DFT results

Tc4Ti4Sr7BaO24 (P4/mmm) by r2SCAN, from the elastic constants => longitudinal sound velocity v_l (polycrystalline average) 7.55 km s⁻¹, polycrystalline shear wave velocity v_s 4.27 km s⁻¹, Debye characteristic temperature from elastic data 613 K
Cu2GeSb2S6 (I-42m) by optB86b-vdW, from the elastic constants => longitudinal sound velocity v_l (polycrystalline average) 3.40 km s⁻¹, polycrystalline shear wave velocity v_s 1.86 km s⁻¹, Debye characteristic temperature from elastic data 208 K
CoO2H (Pbcn) by r2SCAN+rVV10, from the elastic constants => longitudinal sound velocity v_l (polycrystalline average) 9.29 km s⁻¹, polycrystalline shear wave velocity v_s 5.41 km s⁻¹, Debye characteristic temperature from elastic data 945 K
MgMn2Te3 (P4/nmm) by r2SCAN+rVV10, from the elastic constants => longitudinal sound velocity v_l (polycrystalline average) 3.02 km s⁻¹, polycrystalline shear wave velocity v_s 1.82 km s⁻¹, Debye characteristic temperature from elastic data 195 K
TaTiAlO6 (P321) by r2SCAN, from the elastic constants => longitudinal sound velocity v_l (polycrystalline average) 7.96 km s⁻¹, polycrystalline shear wave velocity v_s 4.40 km s⁻¹, Debye characteristic temperature from elastic data 675 K
GeTcO4 (Cmmm) by r2SCAN, from the elastic constants => longitudinal sound velocity v_l (polycrystalline average) 7.96 km s⁻¹, polycrystalline shear wave velocity v_s 4.27 km s⁻¹, Debye characteristic temperature from elastic data 630 K